DFT results

AlAuHf(11-20) slab (space group P-6m2, no. 187), 4.4 Å film | LDA+SOC | WF: 4.64 eV
Sn3Ge4 (space group Cm), neutral Ge vacancy (site 3 of 8), 42-atom cell | r²SCAN | average nearest-neighbor outward relaxation at the defect site: -0.381 Å | largest host-atom relaxation distance: 0.696 Å
AgCu4Al3 (space group P3m1), (11-20) surface, 4.1 Å film | HISS | D(E) averaged from about 0.2 eV below to about 0.2 eV above EF: 0.334 states/eV per atom
monoclinic CaGe2O5 | r²SCAN | calculated largest gap near EF: 3.351 eV | calculated energy of the lowest unoccupied state relative to the highest occupied state: 3.351 eV
YHBrI (space group P63mc), sheet, 4 layers | rVV10 (remark: doubtful) | E_vac − E_VBM: 5.55 eV
HfSe8SnZr2 (space group P-3m1, no. 164), Ga on the Sn site (Ga_Sn), 1 in 4 | LDA (remark: doubtful: the moment doesn't fit the electron count, so bands are partly filled on this k-mesh) | calculated energy of the lowest unoccupied state relative to the highest occupied state: 0.000 eV
WN2 (space group Fd-3m), Se substituting for N, 1 in 16 | HSE | calculated largest gap near EF: 1.461 eV | calculated energy of the lowest unoccupied state relative to the highest occupied state: 0.000 eV
CoPS(001) slab (space group P21/c, no. 14), 13.3 Å film | GGA-PBEsol | E_surf: 1.19 J/m^2